At the r2SCAN+rVV10 level, Sn2CuAg5 [Pmm2] (remark: doubtful: it includes the strain energy of another functional's geometry) shows a ΔEf of 0.06 eV atom⁻¹.
According to vdW-DF2, VTlP2Br2 [P-6m2] (on the lattice of InVP2Br2) has an electronic density of states near the Fermi level (within about 0.2 eV) of 0.484 states/eV per atom.